We ran DFT-PBEsol on iron substituting for zinc (Fe_Zn) in chalcopyrite zinc tin arsenide (substituted fraction x = 1/8) (remark: doubtful) and found that its energy of substitution is 1.3 eV.
When Hf3Ti2W3C4 (space group P3m1) is calculated with optPBE-vdW, the density of states N(E) averaged over approximately EF ± 0.4 eV is 0.781 states/eV per atom.
We ran DFT-PBEsol on TiPtAu(101) surface (space group P4/nmm) (thickness t = 9.3 Å) and found that its surface energy is 2.4 J m-2.
When Cd4HgO5(100) surface (space group C2/m) (thickness t = 14.4 Å) is calculated with DFT-r2SCAN, the surface energy is 1.5 J m-2.